According to r2SCAN+rVV10, cubic BN(110) covered by cubic GaSb(110) has an ideal work of separation (W_sep) of 0.33 J/m2, a shortest interatomic distance across the interface of 2.61 Å and an interfacial dipole energy of -1.06 eV. According to r2SCAN+rVV10, Pnma BaSi2O5(100) on F-43m BP(110) has an ideal work of separation (W_sep) of 0.29 J/m2, a shortest interatomic distance across the interface of 3.31 Å and an interfacial dipole energy of -0.41 eV. According to r2SCAN+rVV10, F-43m HfPdSn(110) on P63/mmc LiO(10-12) has an ideal work of separation (W_sep) of 5.10 J/m2, a shortest interatomic distance across the interface of 1.93 Å and an interfacial dipole energy of 1.29 eV. According to r2SCAN with HSE06 band edges, PdSb on top of α-Ga₂O₃(0001) (remark: this method failed its lab check) has an Ec − EF at the interface of 1.65 eV and an EF − Ev at the interface of 2.97 eV. At the DFT (r2SCAN) level, Au₅Sn on top of 6H-SiC(0001̄) shows a γ_int of 1.17 J/m2. At the r2SCAN+rVV10 level, tetragonal Na₃PaF₈(112) covered by trigonal PtSe₂(0001) (remark: this method failed a lab check: work of separation) shows an ideal work of separation (W_sep) of 0.20 J/m2. At the r2SCAN+rVV10 with HSE06 band edges level, hexagonal NiSb(101̄0) deposited on tetragonal HfO₂(001) (remark: this method failed a lab check: a barrier's change between two metals on one substrate) shows an Ec − EF at the interface of 2.46 eV and an EF − Ev at the interface of 3.85 eV. At the r2SCAN with HSE06 band edges level, Ir₂P on top of BeTe(001) (remark: this method failed its lab check) shows an Ec − EF at the interface of 1.85 eV and an EF − Ev at the interface of 0.56 eV. According to r2SCAN+rVV10 with HSE06 band edges, Pnma Ni2Si(001) on Pnma K2SO4(010) (remark: this method failed a lab check: a barrier's change between two metals on one substrate) has an Ec − EF at the interface of 2.82 eV and an EF − Ev at the interface of 4.76 eV. According to r2SCAN+rVV10, zircon-type YVO₄(100) covered by cubic Fe(110) has a shortest interatomic distance across the interface of 1.91 Å and an interfacial dipole energy of 0.26 eV. At the r2SCAN+rVV10 level, tetragonal ZrO₂(100) covered by α-Li₃N(101̄0) shows an ideal work of separation (W_sep) of 1.75 J/m2, a shortest interatomic distance across the interface of 1.74 Å and an interfacial dipole energy of -1.56 eV. According to r2SCAN+rVV10, C2/m Ni3Sn4(001) on F-43m CdTe(110) has a shortest interatomic distance across the interface of 2.51 Å and an interfacial dipole energy of -0.09 eV. At the DFT (r2SCAN) level, PtSi on top of Si(100), with B segregated at the interface shows a γ_int of 0.93 J/m2. At the DFT (r2SCAN) level, ScSn₂ on top of AlGaAs₂(001) shows a γ_int of 0.04 J/m2. At the r2SCAN with HSE06 band edges level, RhSi on top of Si(100), with Bi segregated at the interface (remark: this method failed its lab check) shows an Ec − EF at the interface of 0.55 eV and an EF − Ev at the interface of 0.57 eV. At the r2SCAN+rVV10 level, Os(0001)/W₂C(111) shows a separation work of 4.29 J/m2, a work of adhesion (capped at twice the metal surface energy) of 4.29 J/m2, a Young–Dupré contact angle of 80 ° and an interfacial separation of 1.82 Å.